DFT results

## B20 CoSi, neutral vacant Si site, 32-atom cell
DFT-PBE results
remark: doubtful: the moment doesn't fit the electron count, so bands are partly filled on this k-mesh
total spin moment per cell: 3.573 μB
largest single-site spin moment (m_max): 0.356 μB

## cesium lithium indium chloride (Cs2LiInCl4) (P4mm), Se dopant on a Cl site (next to 1 Li), 1 in 16
PBE+D3 results
total spin moment per cell: 1 μB
largest single-site spin moment (m_max): 0.781 μB

## calcium telluride (CaTe2) (Pa-3), P dopant on a Te site, 1 in 16
DFT-PBEsol results
total spin moment per cell: 0.999 μB
largest single-site spin moment (m_max): 0.216 μB

## Si5C3 (P-43m), Mn dopant on a Si site (next to 4 Si), 1 in 20
DFT-PBEsol results
remark: doubtful: the moment doesn't fit the electron count, so bands are partly filled on this k-mesh
total spin moment per cell: 1.963 μB
largest single-site spin moment (m_max): 1.885 μB

## rhombohedral CsGeBr3 (R3m), Al dopant on a Ge site, 1 in 7
DFT (LDA) results
remark: doubtful
total spin moment per cell: 0.996 μB

## spinel MgIn2O4 (Fd-3m), neutral H interstitial, 28-atom cell
DFT-PBE results
remark: doubtful
total spin moment per cell: 0.095 μB
largest single-site spin moment (m_max): 0.010 μB

## CuAu-ordered GaP0.5As0.5, neutral H interstitial, 32-atom cell
DFT-PBE results
remark: doubtful
total spin moment per cell: 0.243 μB
largest single-site spin moment (m_max): 0.042 μB

## rock salt PbTe (Fm-3m), In dopant on a Pb site, 1 in 16
DFT-PBE results
remark: doubtful
total spin moment per cell: 0.291 μB
largest single-site spin moment (m_max): 0.035 μB

## CdZnTe2 (P-4m2), Sb substituting for Cd, 1 in 8
PBE+D3 results
remark: doubtful
total spin moment per cell: 0.244 μB
largest single-site spin moment (m_max): 0.050 μB

## β-Ge3N4 (P63/m), C substituting for N (site 2 of 2), 12.5% C
DFT (LDA) results
remark: doubtful
total spin moment per cell: 0.115 μB
largest single-site spin moment (m_max): 0.031 μB

## low quartz (SiO2), Ga dopant on a Si site, 11.1% Ga
LAK results
total spin moment per cell: 1 μB
largest single-site spin moment (m_max): 0.202 μB

## InGaAs2 (P3m1), neutral As interstitial, 36-atom cell
DFT-PBEsol results
remark: doubtful
total spin moment per cell: 0.250 μB
largest single-site spin moment (m_max): 0.033 μB

## ZnSiCl6 (R-3), neutral vacant Zn site, 32-atom cell
DFT (r2SCAN) results
total spin moment per cell: 2 μB
largest single-site spin moment (m_max): 0.127 μB

## ordered Sc0.5In0.5N (P4/mmm), O dopant on a N site (next to 2 In and 4 Sc), 1 in 16
DFT (r2SCAN) results
remark: doubtful
total spin moment per cell: 0.259 μB
largest single-site spin moment (m_max): 0.019 μB

## BiSeI (Pnma), neutral vacant Bi site, 24-atom cell
r2SCAN+D4 results
total spin moment per cell: 1 μB
largest single-site spin moment (m_max): 0.289 μB

## Hf3ZrS5Se3 (Cm), V substituting for Hf (next to 4 S and 2 Se), 1 in 6
PBE+D3(BJ) results
total spin moment per cell: 1.002 μB
largest single-site spin moment (m_max): 1.085 μB